{"compound": "In2AlP2As", "space_group": "P3m1", "system": "(11-20) surface, 4.2 Å film", "method": "HSEsol", "ionization energy [eV]": 6.00}
{"compound": "boron nitride (BN)", "space_group": "P-6m2", "system": "free-standing 2D crystal, 4 layers", "method": "PBE", "remark": "doubtful", "ionization energy [eV]": 5.86}
{"compound": "Hf2TiS6", "space_group": "C2/m", "system": "free-standing 2D crystal, 1 layer", "method": "r2SCAN+D3(BJ)", "ionization energy [eV]": 6.50}
{"compound": "WSSe", "space_group": "R3m", "system": "free-standing 2D crystal, 2 layers", "method": "LDA", "remark": "doubtful", "ionization energy [eV]": 5.87}
{"compound": "AgAuS", "space_group": "Cmcm", "system": "(1 0 0) surface plane, 4.5 Å film", "method": "PBEsol", "ionization energy [eV]": 5.20}
{"compound": "Cs2PdC2", "space_group": "P-3m1", "system": "(11-20) surface plane, 8.6 Å film", "method": "HSE06", "ionization energy [eV]": 2.99}
{"compound": "Zn3S2Se", "space_group": "P3m1", "system": "(11-20) surface plane, 3.9 Å film", "method": "PBEsol", "ionization energy [eV]": 5.98}
{"compound": "hafnium zirconate (HfZrO4)", "space_group": "P2_1/c", "system": "(0 0 1) surface plane, 10.7 Å film", "method": "LDA", "ionization energy [eV]": 6.86}